1. GaInMg2Zn4 (P-1): PET-OMAD-S (machine-learned potential) (remark: doubtful) energy relative to the composition-weighted average of Zn2GaMg and Zn2InMg in their C2/m forms 3.780 meV atom⁻¹